DFT results

Crystal, Space group, Case, Theory, Remark, Result
orthorhombic CoCaP, Pnma, -, r²SCAN, -, "maximum local magnetic moment 0.88 Bohr magnetons; saturation magnetization 0.00 T; modulus of the electron spin polarization P(EF) 0.00 %; lowest energy among non-FM spin configurations, referenced to FM -14 meV per magnetic atom"
triclinic W₆NiLa₆CaBa₆LiO₃₆, P1, element: O, r2SCAN+U+rVV10, -, surface oxygen vacancy formation energy 2.49 eV
tetragonal Pt₂FeCr, P4/mmm, -, r²SCAN, -, "maximum local magnetic moment 3.30 Bohr magnetons; saturation magnetization 0.00 T; modulus of the electron spin polarization P(EF) 77 %; lowest energy among non-FM spin configurations, referenced to FM -286 meV per magnetic atom"
RuOsSi4, Cmce, -, r²SCAN, -, formation enthalpy -0.5 eV/atom
Na3AsO3S, R3c, -, G0W0@r2SCAN, -, calculated G₀W₀ quasiparticle band gap 6.25 eV
tetragonal IrSc₂ThSrGeN, P4/nmm, -, r²SCAN, -, formation enthalpy -1.2 eV/atom
tetragonal ReCuO₄, I4̄, (2 1 1) slab, r2SCAN+U+rVV10, perhaps lowered by a distortion, E_surf 0.5 J/m^2
triclinic PdMg₆Te₃₅O₇₈, P1, -, r²SCAN, -, formation enthalpy -1.2 eV/atom